Crystal; Space group; Case; Method; Remark; Result; measured
InTe; -; antimony on the tellurium site in a sheet, on 1 of 18 sublattice sites; r²SCAN+rVV10; doubtful: it includes the strain energy of another functional's geometry; substitution energy 1.56 eV; -
Mo2S2SeTe; P3m1; neutral antisite selenium on the sulfur sublattice (site 1 of 2), -3% biaxial (0001) strain, 24-atom supercell, elemental reference states; r²SCAN+rVV10; doubtful: it includes the strain energy of another functional's geometry; defect formation energy 0.62 eV; -
GaIn3Te2SeS; Cm; -; r²SCAN+D3(BJ); -; "hole mass (harmonic mean over directions) 0.237 m_e; energy of mixing from In4Te2SeS and Ga4Te2SeS in the Cm structure -2.033 meV/atom"; -
BiLi2SbO6; R3; -; PBE+D3(BJ); -; calculated band gap 1.68 eV; -
Ba2IrO4; I4/mmm; N substituting for O (next to 1 Ir), 1 in 20; LDA; -; "lattice constant a 3.945 Å; lattice constant c 13.11 Å; mean distance from the doped site to its nearest neighbour 1.881 Å; change in volume per atom 0.348 %"; -
FeS; P4/nmm; -; LDA; -; density of states within about 0.4 eV of the Fermi level 0.602 states/eV per atom; -
K3CsBr4; Im-3m; -; GGA-PBE; -; "calculated widest gap near the Fermi level 3.838 eV; calculated gap between filled and empty levels 3.838 eV"; -
TlLiGe; P6_3mc; -; GGA-PBE; -; density of states within about 0.4 eV of the Fermi level 0.195 states/eV per atom; -
CuPt-ordered AlGaAs2; -; (11-20) surface plane, film thickness 12.1 Å; GGA-PBE; doubtful: it includes the strain energy of another functional's geometry; surface energy 0.65 J/m²; -
SiGe7; Amm2; neutral vacancy on the germanium sublattice (site 4 of 5), 32-atom supercell; LDA; -; calculated gap between filled and empty levels 0.000 eV; -
Fe5Ni; Cmmm; (010) surface, 7.8 Å film; GGA-PBEsol; -; surface energy 2.75 J/m²; -
wurtzite HgS; P63mc; (11-20) surface, 6.2 Å film; GGA-PBEsol; doubtful: the cells may differ in a second way, such as a distortion that only some of them made, so their differences needn't come from the stated change; ionization potential 5.75 eV; HgS (phase not stated): ionisation energy = 5.9 eV (photoelectric threshold)